YTi2Si (Cmcm) by r2SCAN -> formation energy per atom -0.5 eV atom⁻¹
thorium diboride (P6/mmm) by PBE -> formation energy per atom -0.5 eV atom⁻¹
RhSeF (C2/m) by r2SCAN+rVV10 -> formation energy per atom -1.1 eV atom⁻¹
Nd3Cu4Ge4 (Immm) by r2SCAN -> formation energy per atom -0.7 eV atom⁻¹
potassium trichloride (C2/m) by r2SCAN+rVV10 -> formation energy per atom -1.2 eV atom⁻¹
SrBe2Si2O7 (Pmn21) by r2SCAN -> formation energy per atom -3.1 eV atom⁻¹
SrPtGe (Pnma) by PBE -> formation energy per atom -0.8 eV atom⁻¹
Th2Al (I4/mcm) by PBE -> formation energy per atom -0.2 eV atom⁻¹
Be2Al3As3I4 (C2221) by HSE06+D3 -> formation energy per atom -0.6 eV atom⁻¹
zirconium silicon telluride (Cmcm) by PBE -> formation energy per atom -0.8 eV atom⁻¹
La2RhPt (Pm-3m) by r2SCAN -> formation energy per atom -0.9 eV atom⁻¹
NpO3F (Immm) by r2SCAN+rVV10 -> formation energy per atom -2.7 eV atom⁻¹
Pb3I4Br2 (R-3m) by r2SCAN+rVV10 -> formation energy per atom -0.8 eV atom⁻¹
AgTe3 (Im-3m) by r2SCAN+rVV10 -> formation energy per atom 0.0 eV atom⁻¹
BaCa3Hf2O7(O2) (Pmc21) by r2SCAN -> formation energy per atom -3.2 eV atom⁻¹
Ag2ZnTiO4 (C2/m) by r2SCAN+rVV10 -> formation energy per atom -1.7 eV atom⁻¹